Computed values

| Formula | Space group | Case | Functional | Remark | Result | expt. |
|---|---|---|---|---|---|---|
| Co3Zn2B2 | Cmmm | - | r2SCAN | doubtful | lowest optical phonon at the zone centre (negative if imaginary) 117.4 cm⁻¹ | - |
| orthorhombic Co3Ga2Ge | #65 | FM state | PBEsol | - | density of states within about 0.4 eV of the Fermi level 0.579 states/eV per atom; spin polarisation near the Fermi level 15.43 %; largest spin moment on one atom 0.519 μB | - |
| chalcopyrite magnesium germanium phosphide | - | 1.5 GPa | OFR2 | - | computed smallest direct gap 1.464 eV | MgGeP2 (sphalerite, F-43m) at ambient pressure: band gap 2.0 eV |
| monoclinic CsHTe | #11 | 2 GPa | PET-OMat-S (machine-learned potential) | - | volume 31.7 Å³ per atom | - |
| monoclinic Nb2NiAs | #11 | - | HSE06 | without LO-TO splitting | top optical phonon 323 cm⁻¹ | - |
| cubic PuAl3 | #221 | biaxial ε_∥ = +3%, (001) plane | PBEsol | - | density of states within about 0.4 eV of the Fermi level 1.132 states/eV per atom; highest zone-centre vibration of the computed cell 279.8 cm⁻¹; energy relative to the unstrained cell 17.63 meV/atom; mean in-plane stress, positive in tension 4.652 GPa | - |
| Zn7Ni | Fm-3m | - | LDA | - | volume 12.1 Å³ per atom | - |
| HfZr3STe7 | P3m1 | - | optB88-vdW | - | computed band gap 0.00 eV | - |